Simulation summary

[PBE0-D3(BJ)/SMD//B3LYP-D4] the aqueous cleavage of the Si-Si bond of Si(SiH3)(OH)2-SiH3 (a cluster model of silicon) by HF, 6 further explicit waters, etchant at 1 mol/L, associative path (remark: this method missed its lab check; rough, as its top isn't a saddle): Gibbs free energy barrier at 25 °C (largest rise from the reactants or any preceding minimum) = 69.2 kJ/mol, base-10 logarithm of the per-bond Eyring rate in s⁻¹ at 25 °C and an etchant concentration of 1 mol L⁻¹ = 0.7
[r2SCAN-D4/SMD//B3LYP-D4] cleavage of the Si–O bond in the Ti silicate model cluster SiF₃-OTi(OH)₃ by aqueous H₃PO₄, microsolvated by 3 extra waters, 1 mol/L etchant, associative route (remark: this method missed its lab check; the vibrations don't confirm a saddle; the metal has fewer neighbors than in many solids, so may react far more easily than its film; the metal may hold too few waters; forms with a further bridge, which can be much lower, were left out): Gibbs free energy barrier at 25 °C (largest rise from the reactants or any preceding minimum) = 46.0 kJ/mol, base-10 logarithm of the per-bond Eyring rate in s⁻¹ at 25 °C and an etchant concentration of 1 mol L⁻¹ = 4.7
[LC-ωPBE-D3(BJ)/SMD//B3LYP-D4] hydrolysis of the Si–C bond of SiF₃-CH₃ (a low-k organosilicate cluster model) in aqueous solution, with 1 more explicit water, in pure H2O, adduct-forming associative path (remark: this method missed its lab check): Gibbs free energy barrier at 25 °C (largest rise from the reactants or any preceding minimum) = 160.8 kJ/mol, log10 of the Eyring rate constant per bond (s⁻¹) in pure water at 25 °C = -15.4
[LC-ωPBE-D3(BJ)/SMD//B3LYP-D4] Sn-O bond scission of SnF₃-OSi(OH)₃ by water in aqueous solution, as a cluster model of Sn silicate, hydrolytic cleavage in neat water with 3 additional explicit waters (remark: this method missed its lab check; the metal has fewer neighbors than in many solids, so may react far more easily than its film; the metal may hold too few waters; ωB97M-V's barriers on metals are below measured ones; forms with a further bridge, which can be much lower, were left out): Gibbs free energy barrier at 25 °C (largest rise from the reactants or any preceding minimum) = 71.5 kJ/mol, log10 of the Eyring rate constant per bond (s⁻¹) in pure water at 25 °C = 0.3
[ωB97M-V/SMD//B3LYP-D4] the aqueous cleavage of the Si-N bond of Si(SiH3)(NH2)2-NHSiH3 (a cluster model of silicon-rich nitride) by HF with H3O⁺, 3 further explicit waters, etchant at 1 mol/L, its parts already together, a second alternative to the lowest path found, associative path (remark: this method missed its lab check; rough, as a constrained structure stands in for a saddle; ωB97M-V's Si-N barriers are far below those from measured etch rates): Gibbs free energy barrier at 25 °C (largest rise from the reactants or any preceding minimum) = 41.3 kJ/mol
[ωB97M-V/C-PCM//B3LYP-D4] Si-N bond-breaking reaction in wet etching of silicon nitride (modeled as a Si(NH₂)₂(OH)-N(SiH₃)₂ cluster) by aqueous HF₂⁻ with NH₄⁺, 3 additional explicit water molecules, 1 M preassociated etchant, associative pathway (remark: this method missed its lab check; probably overstates the barrier, as another protonated group would leave first; another path, with a much lower barrier, may be taken instead; ωB97M-V's Si-N barriers are far below those from measured etch rates): Gibbs free energy barrier at 25 °C (largest rise from the reactants or any preceding minimum) = 83.3 kJ/mol, log10 of the per-bond transition state theory rate in s⁻¹ at 25 °C with 1 M preformed etchant complex = -1.8
[PBE0-D3(BJ)/SMD//B3LYP-D4] aqueous cleavage of the Si-H bond of Si-H at a corner of a ten-atom cage cut from silicon and capped with H, as on a (111) face (a cluster model of silicon) by NH2O⁻, microsolvated by 3 extra waters, 1 mol/L etchant, associative route (remark: this method missed its lab check): Gibbs free energy barrier at 25 °C (largest rise from the reactants or any preceding minimum) = 101.5 kJ/mol, base-10 logarithm of the per-bond Eyring rate in s⁻¹ at 25 °C and an etchant concentration of 1 mol L⁻¹ = -5.0
[ωB97M-V/SMD//B3LYP-D4] the aqueous cleavage of the Si-O bond of Si(CH3)2-O in the ring Si(CH3)2O(SiH2O)3 (a cluster model of a low-k organosilicate) by acid hydrolysis with H3O⁺, 3 further explicit waters, etchant at 1 mol/L, an alternative to the lowest path found, direct path with no adduct (remark: this method missed its lab check; probably too high, as the hydronium must stay beside the bond): Gibbs free energy barrier at 25 °C (largest rise from the reactants or any preceding minimum) = 102.7 kJ/mol
[PBE0-D3(BJ)/SMD//B3LYP-D4] reaction in which two HF molecules split the Si–C bond of Si(OSiH₃)(OH)₂–CH₃ (a cluster model of a low-dielectric-constant organosilicate) in water, associative mechanism, not the lowest pathway located, 3 additional explicit waters, preformed etchant complex at 1 mol/L (remark: this method missed its lab check): Gibbs free energy barrier at 25 °C (largest rise from the reactants or any preceding minimum) = 170.3 kJ/mol
[ωB97M-V/SMD//B3LYP-D4] reaction of HF with the hafnium silicate model compound Hf(OH)₃-OSi(OH)₃ to break the Hf–O bond under aqueous conditions, 3 added explicit waters, c(etchant) = 1 mol/L, via initial addition of the new group to the metal (remark: this method missed its lab check; the metal has fewer neighbors than in many solids, so may react far more easily than its film; the metal may hold too few waters; ωB97M-V's barriers on metals are below measured ones; forms with a further bridge, which can be much lower, were left out): Gibbs free energy barrier at 25 °C (largest rise from the reactants or any preceding minimum) = 57.6 kJ/mol, base-10 logarithm of the per-bond Eyring rate in s⁻¹ at 25 °C and an etchant concentration of 1 mol L⁻¹ = 2.7
[PBE0-D3(BJ)/SMD//B3LYP-D4] Si–O bond hydrolysis of SiH₂(SiH₃)–OH (Si cluster model) in water, neat H₂O, associative path, 3 added explicit H₂O (remark: this method missed its lab check): Gibbs free energy barrier at 25 °C (largest rise from the reactants or any preceding minimum) = 88.3 kJ/mol, log10 of the Eyring rate constant per bond (s⁻¹) in pure water at 25 °C = -2.7
[PBE0-D3(BJ)/SMD//B3LYP-D4] cleavage of the Si-N bond in Si(NH₂)₂(OH)-N(SiH₃)₂ (Si3N4 cluster model) by aqueous F⁻ in the presence of NH₄⁺, 3 additional explicit water molecules, 1 M preassociated etchant, associative pathway (remark: this method missed its lab check; probably overstates the barrier, as another protonated group would leave first; ωB97M-V's Si-N barriers are far below those from measured etch rates): Gibbs free energy barrier at 25 °C (largest rise from the reactants or any preceding minimum) = 68.0 kJ/mol, log10 of the per-bond transition state theory rate in s⁻¹ at 25 °C with 1 M preformed etchant complex = 0.9
[LC-ωPBE-D3(BJ)/SMD//B3LYP-D4] Si(CH₃)₂(NH₂)-NHSiH₃ + NH₄⁺/F⁻ (aqueous Si–N cleavage, SiCN cluster model), associative mechanism, not the lowest pathway located, 3 additional explicit waters, preformed etchant complex at 1 mol/L (remark: this method missed its lab check; ωB97M-V's Si-N barriers are far below those from measured etch rates): Gibbs free energy barrier at 25 °C (largest rise from the reactants or any preceding minimum) = 83.9 kJ/mol
[LC-ωPBE-D3(BJ)/SMD//B3LYP-D4] the aqueous cleavage of the Si-N bond of SiF3-NHSiH3 (a cluster model of silicon nitride) by OH⁻, 4 further explicit waters, etchant at 1 mol/L, associative path (remark: this method missed its lab check; ωB97M-V's Si-N barriers are far below those from measured etch rates): Gibbs free energy barrier at 25 °C (largest rise from the reactants or any preceding minimum) = 54.5 kJ/mol, base-10 logarithm of the per-bond Eyring rate in s⁻¹ at 25 °C and an etchant concentration of 1 mol L⁻¹ = 3.2
[LC-ωPBE-D3(BJ)/SMD//B3LYP-D4] the aqueous cleavage of the Ge-O bond of Ge(SiH3)3-OH (a cluster model of SiGe) by HF with H3O⁺, 3 further explicit waters, etchant at 1 mol/L, its parts already together, associative path (remark: this method missed its lab check; rough, as its top isn't a saddle): Gibbs free energy barrier at 25 °C (largest rise from the reactants or any preceding minimum) = 32.0 kJ/mol, log10 of the per-bond transition state theory rate in s⁻¹ at 25 °C with 1 M preformed etchant complex = 7.2
[DLPNO-CCSD(T)/CBS//B3LYP-D4 plus ωB97M-V/SMD solvation] oxidation of the Si–H bond in the silicon cluster model Si(SiH₃)₃–H by HO₂⁻ in aqueous solution, multistep oxidation pathway, [etchant] = 1 M, without additional explicit water (remark: this method missed its lab check; B3LYP-D4 and ωB97M-V disagree, so the saddle may be misplaced; with so few waters the barrier may be far off): Gibbs free energy barrier at 25 °C (largest rise from the reactants or any preceding minimum) = 49.6 kJ/mol, base-10 logarithm of the per-bond Eyring rate in s⁻¹ at 25 °C and an etchant concentration of 1 mol L⁻¹ = 4.1
[ωB97M-V/SMD//B3LYP-D4] breaking of the Si-O bond in Si(OH)F₂-OH with HF₂⁻ as the aqueous etching species, microsolvated by 3 extra waters, 1 mol/L etchant, associative route (remark: this method missed its lab check): Gibbs free energy barrier at 25 °C (largest rise from the reactants or any preceding minimum) = 27.3 kJ/mol, base-10 logarithm of the per-bond Eyring rate in s⁻¹ at 25 °C and an etchant concentration of 1 mol L⁻¹ = 8.0, log_10 of the per-bond second-order Eyring rate constant (M⁻¹ s⁻¹) at 25 °C in the dilute limit = 9.2
[ωB97M-V/SMD//B3LYP-D4] Si–O bond scission in Si(CH₃)₂(OH)–OSi(OH)₃ (low-k SiCOH cluster model) by H₃PO₄ together with H₃O⁺ in water, 3 additional explicit water molecules, 1 M preassociated etchant, associative pathway (remark: this method missed its lab check): Gibbs free energy barrier at 25 °C (largest rise from the reactants or any preceding minimum) = 97.6 kJ/mol, log10 of the per-bond transition state theory rate in s⁻¹ at 25 °C with 1 M preformed etchant complex = -4.3
[r2SCAN-D4/SMD//B3LYP-D4] Si–O bond cleavage in Si(OSiH₃)₃-OH (a cluster model of SiO₂) by NH₂O⁻ in aqueous solution, microsolvated by 3 extra waters, 1 mol/L etchant, associative route (remark: this method missed its lab check): Gibbs free energy barrier at 25 °C (largest rise from the reactants or any preceding minimum) = 87.0 kJ/mol, base-10 logarithm of the per-bond Eyring rate in s⁻¹ at 25 °C and an etchant concentration of 1 mol L⁻¹ = -2.5
[ωB97M-V/C-PCM//B3LYP-D4] Al–N bond cleavage in AlCl₂(H₂O)-NHAl(OH)₂(H₂O) (a cluster model of AlN) by OH⁻ in aqueous solution, extra explicit H2O: 3, etchant: 1 mol/L, reaction type: hydrolysis (remark: this method missed its lab check; the metal has fewer neighbors than in many solids, so may react far more easily than its film; the metal may hold too few waters; ωB97M-V's barriers on metals are below measured ones; forms with a further bridge, which can be much lower, were left out): Gibbs free energy barrier at 25 °C (largest rise from the reactants or any preceding minimum) = 29.6 kJ/mol, base-10 logarithm of the per-bond Eyring rate in s⁻¹ at 25 °C and an etchant concentration of 1 mol L⁻¹ = 7.6
[PBE0-D3(BJ)/SMD//B3LYP-D4] aqueous oxidation of the Si-H bond of Si-H at a corner of a ten-atom cage cut from silicon and capped with H, as on a (111) face (a cluster model of silicon) by H2SO5, concerted oxidation pathway, 3 extra explicit waters, 1 mol L⁻¹ pre-associated etchant (remark: this method missed its lab check; B3LYP-D4 and ωB97M-V disagree, so the saddle may be misplaced): Gibbs free energy barrier at 25 °C (largest rise from the reactants or any preceding minimum) = 100.8 kJ/mol, log10 of the per-bond transition state theory rate in s⁻¹ at 25 °C with 1 M preformed etchant complex = -4.9
[ωB97M-V/SMD//B3LYP-D4] cleavage of the Si–Si bond in the Si cluster model Si(OH)₃-SiH₂F by aqueous HF₂⁻, microsolvated by 3 extra waters, 1 mol/L etchant, associative route (remark: this method missed its lab check): Gibbs free energy barrier at 25 °C (largest rise from the reactants or any preceding minimum) = 54.7 kJ/mol, base-10 logarithm of the per-bond Eyring rate in s⁻¹ at 25 °C and an etchant concentration of 1 mol L⁻¹ = 3.2, log_10 of the per-bond second-order Eyring rate constant (M⁻¹ s⁻¹) at 25 °C in the dilute limit = 3.2
[ωB97M-V/SMD//B3LYP-D4] the aqueous cleavage of the Si-N bond of SiF3-N(CH3)2 (a cluster model of SiCN) by acid hydrolysis with H3O⁺, 3 further explicit waters, etchant at 1 mol/L, associative path (remark: this method missed its lab check; ωB97M-V's Si-N barriers are far below those from measured etch rates): maximum Gibbs energy rise from the reactants or any on- or off-path minimum to a later transition state at 25 °C = 60.9 kJ/mol, base-10 logarithm of the per-bond Eyring rate in s⁻¹ at 25 °C and an etchant concentration of 1 mol L⁻¹ = 2.1
[PBE0-D3(BJ)/SMD//B3LYP-D4] the aqueous cleavage of the Sn-O bond of Sn(OH)-OSnOH (a cluster model of SnO) by HCl, 3 further explicit waters, etchant at 1 mol/L, its parts already together, a path on which the metal first binds the new group (remark: this method missed its lab check; rough, as its top isn't a saddle; the metal has fewer neighbors than in many solids, so may react far more easily than its film; the metal may hold too few waters; ωB97M-V's barriers on metals are below measured ones; forms with a further bridge, which can be much lower, were left out): Gibbs free energy barrier at 25 °C (largest rise from the reactants or any preceding minimum) = 22.9 kJ/mol, log10 of the per-bond transition state theory rate in s⁻¹ at 25 °C with 1 M preformed etchant complex = 8.8